First-principles data

When a neutral Zn vacancy in Mg3ZnO4 (space group P-43m) (32-atom cell) is calculated with r2SCAN, the mean outward relaxation of the nearest neighbours around the defect is 0.265 angstrom and the largest atomic shift in the host crystal is 0.265 angstrom.
We ran r2SCAN on v_Ba⁰ (9-fold site) in tetragonal Ba3Ru2O7 (space group #139) (supercell size: 24 atoms) and found that its mean outward relaxation of the nearest neighbours around the defect is 0.046 angstrom and its largest atomic shift in the host crystal is 0.124 angstrom.
We ran PBEsol on v_Hf⁰ in tetragonal Hf2Ni9Sn (space group #123) (supercell size: 48 atoms) and found that its mean outward relaxation of the nearest neighbours around the defect is -0.083 angstrom and its largest atomic shift in the host crystal is 0.088 angstrom.
We ran r2SCAN on v_Rh⁰ (site 2 of 3) in tetragonal Y4Rh3Pd (space group #123) (supercell size: 32 atoms) and found that its mean outward relaxation of the nearest neighbours around the defect is 0.015 angstrom and its largest atomic shift in the host crystal is 0.016 angstrom.
When v_N⁰ (next to 6 In) in cubic YIn3N4 (space group #221) (supercell size: 32 atoms) is calculated with r2SCAN, the mean outward relaxation of the nearest neighbours around the defect is 0.037 angstrom and the largest atomic shift in the host crystal is 0.037 angstrom.
When v_Ni⁰ (12-fold site) in orthorhombic YNi3Zn2 (space group #65) (supercell size: 36 atoms) is calculated with r2SCAN, the mean outward relaxation of the nearest neighbours around the defect is -0.003 angstrom and the largest atomic shift in the host crystal is 0.097 angstrom.
When a neutral Ag vacancy (10-fold site) in Ag6ZnSn2 (space group Immm) (27-atom cell) is calculated with r2SCAN, the mean outward relaxation of the nearest neighbours around the defect is -0.045 angstrom and the largest atomic shift in the host crystal is 0.111 angstrom.
We ran r2SCAN on v_In⁰ (site 3 of 6) in monoclinic In6GaP5As2 (space group #8) (supercell size: 42 atoms) and found that its mean outward relaxation of the nearest neighbours around the defect is -0.369 angstrom and its largest atomic shift in the host crystal is 0.406 angstrom.